[ωB97M-V//ωB97X-D3(BJ)] exchange reaction SiHCl₃(g) + Si₂H₆(g) → SiH₂Cl₂(g) + SiH₃SiH₂Cl(g) (remark: not checked against measurements): enthalpy of activation at 298 K (singlet pathway, from separated reactants) = 178.8 kJ/mol
[CCSD(T)//PBE0-D3(BJ)] the gas-phase reaction Ni(Me-amd)2 + H2O → Ni(OH)(Me-amd) + HMe-amd, Me-amd: N,N'-dimethylacetamidinato (remark: not checked against measurements; the saddle lies below the separated products; the products need a change of spin; the barrier from the reactants' complex may be much higher): one-step enthalpic barrier at 298 K, measured from the isolated reactants = 42.3 kJ/mol
[r2SCAN-D4//PBE0-D3(BJ)] gas-phase reaction TaI5 + H2O → TaI4(OH) + HI (remark: not checked against measurements; the barrier from the reactants' complex may be much higher): one-step enthalpic barrier at 298 K, measured from the isolated reactants = 3.4 kJ/mol
[ωB97M-V//PBE0-D3(BJ)] the gas-phase reaction ZrEt4 + H2O → ZrEt3(OH) + C2H6 (remark: not checked against measurements; the reactants first form a complex; the barrier from the reactants' complex may be much higher): one-step enthalpic barrier at 298 K, measured from the isolated reactants = -26.2 kJ/mol, Δ‡G (one step, 298 K, 1 bar, from separated reactants) = 28 kJ/mol, Δ‡G (one step, 500 K, 1 bar, from separated reactants) = 63 kJ/mol, Δ‡G (one step, 700 K, 1 bar, from separated reactants) = 97 kJ/mol
[ωB97M-V//PBE0-D3(BJ)] gas-phase reaction Zn(NMe2)2 → ZnH(NMe2) + MeN=CH2 (remark: not checked against measurements): H_TS − H_reactants at 298 K, single step = 177.0 kJ/mol, G_TS − G_reactants at 298 K and 1 bar, single step = 175 kJ/mol, G_TS − G_reactants at 500 K and 1 bar, single step = 173 kJ/mol, G_TS − G_reactants at 700 K and 1 bar, single step = 171 kJ/mol
[r2SCAN-D4//ωB97X-D3(BJ)] the gas-phase reaction HfCpCl3 + Si(OH)(CH3)(OSiH3)2 → Hf(OSi(CH3)(OSiH3)2)Cl3 + CpH, second reactant: a molecular model of a silanol beside a methyl; surface modeled: a low-k organosilicate (remark: not checked against measurements; another of the model's groups binds in the highest saddle, which may lie too low): enthalpy of activation at 298 K (singlet pathway, from separated reactants) = 33.7 kJ/mol
[PBE0-D3(BJ)] the gas-phase reaction SiMe3(NMe2) + H2O → SiMe2(NMe2)(OH) + CH4 (remark: not checked against measurements; the barrier from the reactants' complex may be much higher): one-step enthalpic barrier at 298 K, measured from the isolated reactants = 173.8 kJ/mol, activation entropy ΔS‡ at 298 K and 1 bar, elementary step, referenced to the isolated reactants = -172 J/(mol K)
[ωB97M-V//ωB97X-D3(BJ)] gas-phase reaction of TiI₄ with CH₃CH(CH₃)OH to form Ti(CH₃CH(CH₃)O)I3 by proton transfer and HI elimination (remark: this method missed its lab check on activation energies): enthalpy of activation at 298 K (singlet pathway, from separated reactants) = 10.8 kJ/mol
[CCSD(T)//ωB97X-D3(BJ)] the gas-phase ligand exchange MoO2Cl2 + Si2H6 → MoH(O)2Cl + SiH3SiH2Cl (remark: not checked against measurements; its basis overbinds saddles with such heavy atoms, so the barrier is probably too low): enthalpy of activation at 298 K (singlet pathway, from separated reactants) = 107.2 kJ/mol
[r2SCAN-D4//PBE0-D3(BJ)] the gas-phase reaction GeH4 + H2O → GeH3(OH) + H2 (remark: not checked against measurements; the barrier from the reactants' complex may be much higher): one-step enthalpic barrier at 298 K, measured from the isolated reactants = 179.0 kJ/mol
[r2SCAN-D4//PBE0-D3(BJ)] gas-phase reaction ZnH(OiPr) → ZnH(OH) + propene (remark: not checked against measurements): H_TS − H_reactants at 298 K, single step = 235.8 kJ/mol
[ωB97M-V//PBE0-D3(BJ)] gas-phase reaction SiMe2(OMe)2 + HF → SiMe2F(OMe) + MeOH (remark: not checked against measurements; the barrier from the reactants' complex may be much higher): one-step enthalpic barrier at 298 K, measured from the isolated reactants = 50.5 kJ/mol, Δ‡G (one step, 298 K, 1 bar, from separated reactants) = 97 kJ/mol, Δ‡G (one step, 500 K, 1 bar, from separated reactants) = 128 kJ/mol, Δ‡G (one step, 700 K, 1 bar, from separated reactants) = 159 kJ/mol
[ωB97M-V//PBE0-D3(BJ)] gas-phase reaction SnMe(NMe2)3 + HF → SnMeF(NMe2)2 + HNMe2 (remark: not checked against measurements; the reactants first form a complex; the barrier from the reactants' complex may be much higher): one-step enthalpic barrier at 298 K, measured from the isolated reactants = -59.1 kJ/mol, Δ‡G (one step, 298 K, 1 bar, from separated reactants) = -15 kJ/mol, Δ‡G (one step, 500 K, 1 bar, from separated reactants) = 16 kJ/mol, Δ‡G (one step, 700 K, 1 bar, from separated reactants) = 46 kJ/mol
[PBE0-D3(BJ)] gas-phase reaction GeCl3(NEtMe) → GeHCl3 + MeN=CHMe (remark: not checked against measurements): H_TS − H_reactants at 298 K, single step = 263.2 kJ/mol, single-step entropy of activation, ΔS‡, at 298 K and 1 bar = -4 J/(mol K)
[r2SCAN-D4//PBE0-D3(BJ)] gas-phase reaction Ge(NMe2)4 + H2O → Ge(NMe2)3(OH) + HNMe2 (remark: not checked against measurements; the barrier from the reactants' complex may be much higher): one-step enthalpic barrier at 298 K, measured from the isolated reactants = 54.5 kJ/mol
[r2SCAN+rVV10//PBE0-D3(BJ)] gas-phase reaction Al(dmap)Cl2 → Al(CH3N(CH2)CH3)Cl2 + CH3CHO, dmap: 1-dimethylamino-2-propoxide (remark: the same calculation in ωB97M-V missed its lab check on main-group barriers; the saddle lies below the separated products): transition-state enthalpy relative to reactants at 298 K, one step = 247.0 kJ/mol